Computed values

- alpha-PdCl2(110), reaction PdBr* + Cl* + HBr(g) → PdBr2* + HCl(g) at a top Pd atom (originally bonded to 4 Cl), 1.55 nm² supercell: r2SCAN+rVV10 (remark: not checked against measurements) reaction energy of the ligand's uptake -0.29 eV
- α-AlF3(01-12) with a single AlF3 ad-unit, reaction Al(NH2)2* + F* + NH3(g) → Al(NH2)3* + HF(g) at the added Al atom (originally bonded to 5 F), 1.92 nm² supercell: rev-vdW-DF2//r2SCAN+rVV10 (remark: not checked against measurements) reaction energy of the ligand's uptake 0.58 eV